Calculated properties

r2SCAN+rVV10 gives Co3Ga4(0001) surface (R-3m) (d_slab = 6.4 Å) a workfunction of 4.71 eV.
MACE-MPA-0 (machine-learned potential) predicts that a sulfur atom occupying a tellurium lattice site (site 3 of 4) in MgCd4SeTe4 (Cm) (substituted fraction x = 1/12) has a substitution energy of -0.64 eV.
DFT-r2SCAN predicts that a neutral Co vacancy (site 1 of 4) in Ti3TaCo8 (R3m) (36-atom cell, from the pure elements) (remark: doubtful) has a formation energy E_f of 2.08 eV.
DFT-r2SCAN predicts that Ag2AsS3 (Imm2) has a calculated electronic band gap of 0.00 eV.
HISS predicts that LiBeN(0 0 1) surface (P2_1/c) (d_slab = 4.7 Å) has an electron affinity of 3.34 eV.
DFT-r2SCAN gives Fe substituting for Co in Li2CoCrO4 (P2/m) (1 in 8) a total magnetization of the cell of 27 μB and a maximum local spin moment of 3.930 μB.
PBEsol+D3 gives a neutral Ga vacancy in Mg2AuGaSe4 (I-42m) (32-atom cell, from the pure elements) (remark: doubtful) a formation energy E_f of 3.11 eV.
DFT-r2SCAN gives the (110) surface of TaRhCuGa (F-43m) (4.3 Å film) an E_surf of 1.89 J m⁻².
DFT-PBEsol predicts that Cs2IrCl4Br2 (I4/mmm) (remark: without LO-TO splitting) has an ω_max(Γ) of 322 cm-1.
DFT-HSE06 gives a neutral hydrogen interstitial defect in Sr2Zn3Al4Si (P-4m2) (calculated in a cell of 30 atoms) an electronic density of states near the Fermi level (within about 0.4 eV) of 0.257 states/eV per atom.
MS-B86bl predicts that Ti2Al(0 0 1) surface (Pnma) (d_slab = 12.6 Å) has a workfunction of 3.56 eV.
DFT-r2SCAN gives Ga substituting for Zn in Pd2AgZn (P4/mmm) (25% Ga) a unit cell dimension a of 2.939 Å, a unit-cell parameter c of 6.955 Å, a mean dopant–neighbour distance over the 8 closest atoms of 2.576 Å and a relative change in volume per atom of 0.265 %.
DFT-r2SCAN gives a neutral missing tin atom in SnMoSe4 (Cm) (calculated in a cell of 36 atoms) an electronic density of states near the Fermi level (within about 0.4 eV) of 0.471 states/eV per atom.
PET-OMAD-S+D3(BJ) (machine-learned potential) gives LaO2(0 1 0) surface (C2/m) (d_slab = 6.1 Å) an E_surf of 0.94 J m⁻².
DFT-PBEsol predicts that the (110) surface of Hf2Au3Cu (P4mm) (4.9 Å film) has an E_surf of 1.36 J m⁻².
SCAN+rVV10 gives a neutral Se vacancy (site 4 of 4) in Hf3TaS4Se4 (Cm) (24-atom cell) an electronic density of states near the Fermi level (within about 0.4 eV) of 0.421 states/eV per atom.